{"compound": "Sr2CaLaIr", "space_group": "P4/mmm, No. 123", "method": "PBEsol", "lowest optical-branch frequency at the BZ center (negative for an imaginary mode) [cm-1]": 51.12, "ab-plane electron-phonon resistivity at 300 K [uOhm cm]": 27.51, "phonon resistivity ρ_ph parallel to c at T = 300 K [uOhm cm]": 36.36, "dimensionless electron–phonon coupling λ_el-ph": 0.190, "electron mean free path at 300 K [nm]": 9.334}
{"compound": "Ca2RhPt3", "space_group": "R-3m, No. 166", "method": "HISS", "lowest optical-branch frequency at the BZ center (negative for an imaginary mode) [cm-1]": 78.31}
{"compound": "Ba2InBiO6", "space_group": "Fm-3m, No. 225", "method": "PBEsol", "lowest optical-branch frequency at the BZ center (negative for an imaginary mode) [cm-1]": -131.5}
{"compound": "HfAu2In", "space_group": "P4/mmm, No. 123", "method": "PBEsol", "lowest optical-branch frequency at the BZ center (negative for an imaginary mode) [cm-1]": 56.69}
{"compound": "Co3TlAl2", "space_group": "P4/mmm, No. 123", "method": "LDA", "lowest optical-branch frequency at the BZ center (negative for an imaginary mode) [cm-1]": 87.90}
{"compound": "Pd4Au", "space_group": "Immm, No. 71", "system": "biaxially strained by +0.5% in the (010) plane", "method": "PET-OMAD-S (machine-learned potential)", "lowest optical-branch frequency at the BZ center (negative for an imaginary mode) [cm-1]": 66.99}
{"compound": "CdHg2S3", "space_group": "Cc", "method": "r2SCAN", "lowest optical-branch frequency at the BZ center (negative for an imaginary mode) [cm-1]": 21.55}
{"compound": "Cs5AuO2Se", "space_group": "P4/mmm, No. 123", "method": "optB88-vdW", "lowest optical-branch frequency at the BZ center (negative for an imaginary mode) [cm-1]": -109.5}